{"formula": "ordered W0.5Mo0.5", "sg": "Fd-3m", "xc": "DFT (PBEsol)", "Drude plasma energy (mean over directions) [eV]": 7.714, "resistivity times mean free path, ρλ (mean over directions) [10⁻¹⁶ Ω m²]": 7.536}
{"formula": "Sc3Ru2Au", "sg": "P4/mmm", "xc": "DFT (r2SCAN)", "remark": "doubtful", "Drude plasma energy (mean over directions) [eV]": 4.388, "Drude plasma energy (in the basal plane) [eV]": 4.248}
{"formula": "CaCdAg4", "sg": "F-43m", "xc": "DFT (PBEsol)", "Drude plasma energy (mean over directions) [eV]": 5.688, "resistivity times mean free path, ρλ (mean over directions) [10⁻¹⁶ Ω m²]": 11.60, "Poisson's ratio (Hill average)": 0.347, "longitudinal speed of sound in a polycrystal [km/s]": 3.768, "transverse speed of sound in a polycrystal [km/s]": 1.823, "elastic Debye temperature [K]": 225.8}
{"formula": "GaAl2N2P", "sg": "P3m1", "case": "uniaxially strained by -2.25% along [11-20], zero transverse strain", "xc": "DFT (r2SCAN)", "remark": "doubtful", "Drude plasma energy (mean over directions) [eV]": 1.727}